## a free-standing (-111) film of 5 cation layers cut from monoclinic (P21/c) ZrO2, with 4 H2O taken up on each face per 44 Å² cell
PBEsol on r²SCAN+rVV10 geometries results
remark: not checked against measurements
total energy referenced to the bulk monoclinic (P21/c) crystal and isolated H₂O molecules at T = 0 K: -137.5 meV per cation

## unsupported 5-cation-layer Hf₀.₅Zr₀.₅O₂ (111) slab cleaved from the monoclinic P21/c phase, Hf and Zr in alternate planes, with 6 H2O taken up on each face per 49 Å² cell
r²SCAN+rVV10 results
remark: not checked against measurements
total energy referenced to the bulk monoclinic (P21/c) crystal and isolated H₂O molecules at T = 0 K: -205.5 meV per cation